A neutral nickel-on-titanium antisite in TiRh<sub>2</sub>Ni (space group P4/mmm, #123) (calculated in a cell of 32 atoms) was studied in HISS, where its average DOS within approximately ±0.4 eV of the Fermi level equals 0.356 states/eV per atom, its electron spin polarization in an energy window around E<sub>F</sub> equals -17.37 %, its total magnetic moment per cell equals 11.87 μB and its largest local spin magnetic moment μ<sub>spin</sub> equals 1.235 μB.
The neutral copper vacancy in BaCu<sub>2</sub>Si (space group R-3m, #166) (calculated in a cell of 32 atoms) was studied in HSE, where its average DOS within approximately ±0.4 eV of the Fermi level equals 0.322 states/eV per atom.
Substitutional iridium on the cobalt site in Sc<sub>3</sub>CoAl<sub>5</sub> (space group Amm2, #38) (1/4 substitution) was studied in optPBE-vdW, where its average DOS within approximately ±0.4 eV of the Fermi level equals 0.543 states/eV per atom.
ScGe<sub>2</sub>BiSe<sub>5</sub> (space group P3m1, #156) was studied in DFT-LDA, where its average DOS within approximately ±0.4 eV of the Fermi level equals 0.228 states/eV per atom.
Within GGA-PBEsol, ordered Sn<sub>0.5</sub>GeSi<sub>0.5</sub>C (space group P1, #1) is found to have an average DOS within approximately ±0.4 eV of the Fermi level of 0.188 states/eV per atom and a Ge<sub>3</sub>SiC<sub>2</sub>–Sn<sub>3</sub>SiC<sub>2</sub> mixing energy (Cm endmembers as reference) of 31.68 meV per atom.
Within r²SCAN, substitutional iron on the manganese site in τ-MnAl (1/16 substitution) is found to have an average DOS within approximately ±0.4 eV of the Fermi level of 0.511 states/eV per atom, an electron spin polarization in an energy window around E<sub>F</sub> of -37.82 % and a largest local spin magnetic moment μ<sub>spin</sub> of 2.977 μB.
The neutral niobium vacancy (next to 4 Ge, 2 Nb, 4 Si and 2 Ti) in ordered TiNbSi<sub>1.25</sub>Ge<sub>0.75</sub> (space group Pm, #6) (calculated in a cell of 32 atoms) was studied in HSE, where its average DOS within approximately ±0.4 eV of the Fermi level equals 0.447 states/eV per atom.
Within HSE, AlBiS<sub>2</sub> (space group P-1, #2) is found to have an average DOS within approximately ±0.4 eV of the Fermi level of 0.099 states/eV per atom.
Na substituting for Ta (site 1 of 2) in 6R-TaSe2 (space group R3m) (1 in 8) was studied in HSE (remark: doubtful: the cells may differ in a second way, such as a distortion that only some of them made, so their differences needn't come from the stated change), where its average DOS within approximately ±0.4 eV of the Fermi level equals 0.372 states/eV per atom.
Within GGA-PBEsol, a neutral C interstitial in W4Ir5Zn (space group P4/mmm) (40-atom cell) is found to have an average DOS within approximately ±0.4 eV of the Fermi level of 0.466 states/eV per atom.
V substituting for Mn (site 1 of 2) in Mn3FeCo2Ni10 (space group Fmmm) (1 in 6) was studied in GGA-PBEsol, where its average DOS within approximately ±0.4 eV of the Fermi level equals 1.024 states/eV per atom, its electron spin polarization in an energy window around E<sub>F</sub> equals 0.34 %, its total magnetic moment per cell equals 34.98 μB and its largest local spin magnetic moment μ<sub>spin</sub> equals 3.076 μB.
Within HSE, a neutral chromium interstitial in Cr<sub>2</sub>Ta<sub>2</sub>C<sub>3</sub> (space group P-1, #2) (calculated in a cell of 35 atoms) is found to have an average DOS within approximately ±0.4 eV of the Fermi level of 0.351 states/eV per atom.
The neutral carbon vacancy in Ta<sub>5</sub>CN<sub>4</sub> (space group P-6m2, #187) (calculated in a cell of 40 atoms) was studied in r²SCAN, where its average DOS within approximately ±0.4 eV of the Fermi level equals 0.233 states/eV per atom.
A neutral Y vacancy in YAuSi (space group P31m) (27-atom cell) was studied in HSE, where its average DOS within approximately ±0.4 eV of the Fermi level equals 0.275 states/eV per atom.
Nb3Ru4Ga (space group R-3m) was studied in GGA-PBEsol, where its average DOS within approximately ±0.4 eV of the Fermi level equals 0.882 states/eV per atom, its Voigt–Reuss–Hill shear modulus equals 44.25 GPa, its Young's modulus E in the Hill approximation equals 125.5 GPa, its stiffness matrix element C11 equals 365.6 GPa, its stiffness matrix element C12 equals 208.3 GPa and its stiffness matrix element C13 equals 190.3 GPa.
The neutral hafnium vacancy in Y<sub>2</sub>HfP<sub>3</sub> (space group I4/mmm, #139) (calculated in a cell of 30 atoms) was studied in TPSS, where its average DOS within approximately ±0.4 eV of the Fermi level equals 0.164 states/eV per atom.
Within TASK, W substituting for Ta in TaNbMoP3 (space group P3m1) (1 in 4) is found to have an average DOS within approximately ±0.4 eV of the Fermi level of 0.344 states/eV per atom.
Substitutional selenium on the phosphorus site in CrCoP (space group Pnma, #62) (1/8 substitution) was studied in GGA-PBEsol, where its average DOS within approximately ±0.4 eV of the Fermi level equals 0.968 states/eV per atom, its electron spin polarization in an energy window around E<sub>F</sub> equals 31.90 %, its total magnetic moment per cell equals 15.02 μB and its largest local spin magnetic moment μ<sub>spin</sub> equals 1.679 μB.
Ta<sub>8</sub>Pt (space group I4/mmm, #139) was studied in r2SCAN+SOC, where its average DOS within approximately ±0.4 eV of the Fermi level equals 0.817 states/eV per atom.
Pb substituting for Nb in NbPt2 (space group Immm) (1 in 9) was studied in r²SCAN, where its average DOS within approximately ±0.4 eV of the Fermi level equals 0.574 states/eV per atom.
Within r2SCAN+SOC, a neutral boron interstitial in NbPdCu<sub>4</sub> (space group F-43m, #216) (calculated in a cell of 24 atoms) is found to have an average DOS within approximately ±0.4 eV of the Fermi level of 0.448 states/eV per atom.
Within GGA-PBEsol, substitutional molybdenum on the hafnium site in ordered Hf<sub>0.5</sub>Zr<sub>1.5</sub>N (space group Cmmm, #65) (1/4 substitution) is found to have an average DOS within approximately ±0.4 eV of the Fermi level of 0.478 states/eV per atom.
A neutral Sn-on-Si antisite (site 9 of 10) in SnGe3Si10 (space group R3m) (42-atom cell) was studied in GFN1-xTB (tight binding), where its average DOS within approximately ±0.4 eV of the Fermi level equals 0.103 states/eV per atom.
HfFe5 (space group F-43m) was studied in GGA-PBEsol, where its average DOS within approximately ±0.4 eV of the Fermi level equals 0.934 states/eV per atom, its electron spin polarization in an energy window around E<sub>F</sub> equals -24.10 % and its largest local spin magnetic moment μ<sub>spin</sub> equals 2.819 μB.